Computed values

Calculations on SiF₂(ads) on a-SiO₂, OH site density 4.1 /nm² (0.69 intact molecules per nm²) with rev-vdW-DF2//r²SCAN+rVV10 (remark: the same calculation in r2SCAN+rVV10 missed its lab check; one small patch, and a learned potential made the glass; the surface is metastable, as it has a lower form; at best metastable, as a reacted form is lower in r2SCAN+rVV10) yield an E_ads (negative for stable adsorption) of -0.69 eV.
With ωB97M-V//r²SCAN+rVV10, we obtain for the reaction O-H* + Hf(NMe2)4 → O-Hf(NMe2)3* + HNMe2 (Hf(NMe2)4 = tetrakis(dimethylamido)hafnium) on amorphous HfO2 with 6.7 OH per nm² (1.19 nm² cell) (remark: not checked against measurements; one patch of a glass that a learned potential made) a reaction energy from the separated reactants to the adsorbed products of -3.37 eV, an E(separated products) − E(separated reactants) of -2.20 eV and a desorption energy E_des of the gas-phase product of 1.17 eV.
Calculations on an O atom (bonded to 2 Ga and 1 Zn; 3.72 Å from the defect) at an O vacancy (charge +2; the missing O was bonded to 1 Ga and 2 Zn; nearest metals Zn at 2.2 Å, Zn at 2.4 Å, Ga at 2.5 Å, Ga at 2.7 Å and Ga at 2.7 Å) in InGaZnO₄ quenched into the amorphous state at 270 K ps⁻¹ with HSE06 on r²SCAN geometries (remark: such values missed their lab check; a learned potential made the glass; includes a lasting rearrangement of the glass) yield a ¹⁷O quadrupolar coupling constant C_Q of 4.61 MHz.
With r²SCAN+rVV10, we obtain for the band of the rock of PH2 bonded to Si (one mode per cell) at the reacting site after the step PH3(g) → PH2* + H* (at an adatom and the nearest rest atom (bare Si and bare Si)) on clean Si(111)-2×2 with adatoms (in-plane cell area of 1.5 nm²) (remark: not checked against measurements; this method's intensities are noisy on Si and Ge, and weak ones by twofold or more; the product may have lower forms) an integrated IR absorption intensity per cell, polarised along the surface normal of 0.3 km/mol.
Calculations on interstitial F in Ru (P63/mmc) (most stable site, F next to 4 Ru, F taken from F2 gas) with r²SCAN (remark: not checked against measurements) yield a dissolution energy neglecting zero-point vibrations of 3.12 eV and an E_sol (with ZPE) of 3.19 eV.
With r²SCAN on r²SCAN+rVV10 geometries, we obtain for an N atom (in C8H24N4Ta; bonded to 2 C and Ta) of the adsorbed product of the step Ta(NMe2)5 → Ta(NMe2)4* + NMe2* on pristine molybdenum (110) substrate (surface coverage 0.89 nm⁻²) (remark: the product may have lower forms) a ground-state Bader charge of N of -1.26 e.
Calculations on the reaction B2H6 → B2H5* + H* on bare Si₀.₅Ge₀.₅(100) slab whose surface dimers are buckled with p(2×2) periodicity (A = 1.22 nm², P = 10 Pa) with transition-state theory on rev-vdW-DF2//r²SCAN+rVV10 (remark: this method missed its lab check on sticking probabilities; a by-product's leaving isn't counted; a lower path may exist; one random arrangement of the alloy; other bonds change too; the product can fall back, so it assumes a further step that takes 1 s) yield a base-10 logarithm of the per-site net rate in s⁻¹ at 150 °C, assuming no competing reactions of 1.2, a base-10 logarithm of the per-site net rate in s⁻¹ at 250 °C, assuming no competing reactions of -1.1, a base-10 logarithm of the per-site net rate in s⁻¹ at 350 °C, assuming no competing reactions of -2.8 and a base-10 logarithm of the per-site net rate in s⁻¹ at 450 °C, assuming no competing reactions of -3.9.